{"compound": "hexagonal LaPtAs", "space_group": "#194", "system": "Ge_As, sublattice concentration 1/12", "method": "GGA-PBEsol", "DOS within ~0.4 eV of EF [states/eV per atom]": 0.313}
{"compound": "rhombohedral InAlN2", "space_group": "#160", "system": "neutral V_N (next to 4 In), supercell size: 32 atoms", "method": "GGA-PBEsol", "calculated largest spacing between adjacent energy levels near the Fermi level [eV]": 0.933, "calculated gap between the highest occupied and lowest unoccupied levels [eV]": 0.000, "lab value": "Al0.5In0.5N (alloy, wurtzite, P63mc): optical gap 2.56 eV (film, sputtered on sapphire, degenerate n-type 10^20-10^21 cm-3, Burstein-Moss shifted)"}
{"compound": "monoclinic Sr2LaInTe4", "space_group": "#10", "system": "neutral La_Sr (site 1 of 2), supercell size: 32 atoms", "method": "r²SCAN", "remark": "doubtful", "net spin magnetisation per cell [μB]": 0.332, "largest local magnetic moment (spin contribution) [μB]": 0.031}
{"compound": "orthorhombic WMoSSe3", "space_group": "#26", "system": "isolated sheet, 3-layer", "method": "HSE12+SOC", "remark": "doubtful", "EA [eV]": 4.35}
{"compound": "hexagonal Zr3CuAl3Ge2", "space_group": "#189", "method": "r²SCAN+D3(BJ)-ATM", "DOS within ~0.4 eV of EF [states/eV per atom]": 0.327}
{"compound": "SnGe3", "space_group": "R3m", "system": "neutral Ge vacancy (site 4 of 6), 32-atom cell", "method": "DFT-LDA", "DOS within ~0.4 eV of EF [states/eV per atom]": 0.186}
{"compound": "BaZnSeS", "space_group": "P2/m", "method": "MGGAC", "CBM effective mass [m0]": 0.41}
{"compound": "Hf6TiN7", "space_group": "R-3", "system": "neutral Hf vacancy, 28-atom cell, from the pure elements", "method": "GGA-PBEsol", "remark": "doubtful", "ΔEf [eV]": 2.17}
{"compound": "Mg2Zn2Se3Te", "space_group": "Cm", "method": "HISS", "calculated smallest valence-to-conduction band gap at the same k-point [eV]": 2.787, "directionally averaged hole effective mass (harmonic mean) [m0]": 0.394}
{"compound": "V7Ru", "space_group": "I4/mmm", "system": "(100) surface, 8.4 Å film", "method": "r²SCAN+SOC", "calculated Eg [eV]": 0.00}
{"compound": "(0001)-oriented hexagonal Sr3CoC3N3 surface", "space_group": "#176", "system": "slab thickness = 8.0 Å", "method": "N12-SX", "EA [eV]": 1.38}
{"compound": "LaCrCl5F", "space_group": "I4mm", "method": "HSE", "E_f [eV/atom]": -2.17}
{"compound": "monoclinic Co2Pt2Cu3", "space_group": "#12", "method": "r²SCAN", "E_f [eV/atom]": -0.02}
{"compound": "rhombohedral SrNi2V2O8", "space_group": "#148", "method": "r²SCAN", "cell parameter a [Å]": 4.968, "lattice constant c [Å]": 21.57}
{"compound": "triclinic Li6Nb2PO6", "space_group": "#1", "system": "dopants on nearby sites", "method": "r²SCAN+rVV10", "remark": "doubtful: the reference from which the result counts may be unsound", "E_int of the pair (< 0 for attraction) [eV]": -0.238}
{"compound": "orthorhombic InSbTe3", "space_group": "#62", "system": "isolated sheet, 4-layer", "method": "HSE06+D3(BJ)", "CBM effective mass [m0]": 0.29}